magnesium cadmium zinc selenide (MgCdZn3Se5) in Imm2 was studied in PBEsol (remark: without LO-TO splitting), where its maximum zone-center phonon frequency (no LO-TO splitting) equals 325 1/cm. Within PBEsol, CdHg3S3Se in R3m (remark: without LO-TO splitting) is found to have a maximum zone-center phonon frequency (no LO-TO splitting) of 278 1/cm.